With DFT (LDA), we obtain for NiSn2Pb2 [Immm, #71] a density of states within about 0.4 eV of the Fermi level of 0.482 states/eV per atom and a highest zone-centre vibration of the computed cell of 192.3 cm⁻¹.
With r²SCAN+rVV10, we obtain for CaSc2ZrO6 [R-3, #148] an electron effective mass of 1.58 m_e.
Calculations on LaSn2 [Fd-3m] (on the lattice of LaIn2) with r²SCAN+SOC yield a density of states within about 0.2 eV of the Fermi level of 0.710 states/eV per atom.
With PBE0, we obtain for ScInGaN3 [P3m1] (+1.5% uniaxial strain along [0001]) a calculated band gap of 3.40 eV.
Calculations on ordered Cd0.2Mg0.6Zn0.2S0.2Te0.8 [Cm, #8] with DFT (r2SCAN) yield a volume of 30.7 Å³/atom.
Calculations on TaRuRh2 [P4/mmm, #123] with MACE-MPA-0 (machine-learned potential) yield a formation energy of -0.47 eV/atom.
With DFT-PBEsol, we obtain for Fe6Co4MnNi [C2/m] a mean distance from the Mn site to its 12 nearest neighbours of 2.555 Å.
With SCAN, we obtain for CdHgZnTe3 [Imm2, #44] (remark: doubtful: it includes the strain energy of another functional's geometry) a formation energy of -0.36 eV/atom.
Calculations on ordered GaP0.4As0.4Sb0.2 [R3m, #160] (+1% isotropic strain within the (10-10) plane) with DFT (LDA) yield a calculated band gap of 0.00 eV.
With DFT (r2SCAN), we obtain for In2GaAl3P6 [P31m] a volume of 22.1 Å³/atom.
Calculations on Ba2ZnH6 [P-3m1, #164] (-1.2% isotropic strain within the (0001) plane) with DFT-PBEsol yield an energy relative to the unstrained cell of 1.363 meV/atom and a mean in-plane stress, positive in tension of -1.450 GPa.
With r²SCAN+D3(BJ), we obtain for La2YCuO6 [P2/m, #10] (remark: doubtful: it includes the strain energy of another functional's geometry) an energy of mixing from La3CuO6 and Y3CuO6 in the P2/m structure of 37.83 meV/atom.
With DFT (LDA), we obtain for Ga3BP4 [P-4m2] (+2.25% biaxial strain in the (001) plane) a volume of 18.1 Å³/atom.
With DFT (r2SCAN), we obtain for Sr2Pt3Ge [R-3m, #166] (remark: without LO-TO splitting) a highest zone-center phonon of 181 cm-1.
Calculations on TaNbV3 [Cm, #8] (under an applied pressure of 12 GPa) with MS0 yield a volume of 14.3 Å³/atom.
Calculations on TaSi3CGe3 [R3m, #160] with r²SCAN-L (remark: doubtful: it includes the strain energy of another functional's geometry) yield a formation energy of 0.22 eV/atom.
With DFT-PBEsol, we obtain for InGa3As2Sb2 [R3m] (+3% biaxial strain in the (11-20) plane, other dimensions held) a lowest optical phonon at the zone centre (negative if imaginary) of 33.18 cm⁻¹.
With GAM, we obtain for Mo2SnPbO8 [P21] a calculated band gap of 3.35 eV.
Calculations on pyrite-type titanium dioxide with hybrid DFT (HSE06) yield a formation energy of -2.97 eV/atom. In the lab, TiO2 (phase not stated) shows a formation enthalpy of -944.1 kJ/mol (298 K).
With PBEsol+D3(BJ), we obtain for lithium indium telluride (LiInTe2) [P3m1, #156] an electron effective mass of 0.35 m_e.
With DFT-PBEsol, we obtain for BeHg4S5 [I-4, #82] a bulk modulus of 66 GPa.
With HISS, we obtain for Ca4Zn2Ni3Ru [Cm, #8] a calculated band gap of 0.00 eV.
Calculations on ZrVCSi [P-3m1, #164] with DFT (r2SCAN) yield a resistivity at 300 K of 32.7 μΩ cm.
With DFT-PBEsol, we obtain for Ba2HgAuAs2 [P-6m2, #187] a formation energy of -0.80 eV/atom.
With hybrid DFT (HSE06), we obtain for MnCrB2 [Amm2, #38] a magnetic moment of 0.82 μB/atom.
Calculations on SnVTe4 [P-6m2, #187] with r²SCAN+rVV10 yield a volume of 28.9 Å³/atom.
Calculations on palladium diarsenide (PdAs2) [C2/c, #15] with PET-MAD-S 1.6 (machine-learned potential) yield a bulk modulus of 82 GPa.
Calculations on MgGeSe2 [P6_3mc, #186] with DFT (LDA) yield a hole mass (harmonic mean over directions) of 0.715 m_e.
With DFT (LDA), we obtain for CdPb3Se3Te [R3m, #160] a formation energy of -0.35 eV/atom.
With DFT-PBEsol, we obtain for ordered W0.5Mo0.5Pd2 [P4/mmm, #123] a formation energy of -0.11 eV/atom.
Calculations on Mg2PtO4 [Cmmm, #65] with DFT-PBEsol yield a calculated band gap of 1.86 eV.
With DFT-PBEsol, we obtain for ordered Y2In1.5Ga0.5Se [Pm, #6] (uniaxial strain ∥ [010]: +1.6%) a density of states within about 0.2 eV of the Fermi level of 0.236 states/eV per atom, an energy relative to the unstrained cell of 1.869 meV/atom and a uniaxial stress, positive in tension of 1.546 GPa.